DFT results

Task: estimate the r²SCAN+rVV10 result for a free-standing HfO₂ slab (parent phase: polar orthorhombic Pca21, orientation: (010), cation layers: 2) (polarization axis c, lattice free to relax in plane, areas based on the as-cleaved geometry, adsorbate-free) (remark: not checked against measurements; the film left that phase as it relaxed, and what it became depends on the search).
Answer: effective CN in cation plane 1, numbered from the surface inward and averaged over both faces 5.2

Q: What does PBEsol ΔSCF on r²SCAN geometries give for Mg on the Zn site next to a H interstitial defect in zincite (ZnO) (charge +1, atom: Mg with 4 O at 1.94 to 2.00 Å, part of the defect) (remark: such values missed their lab check, which had only other elements; the frozen core may make Mg's shifts 10 to 20% too large)?
A: The Mg 2p core-level shift with respect to Mg_Zn in the 0 charge state is 0.65 eV.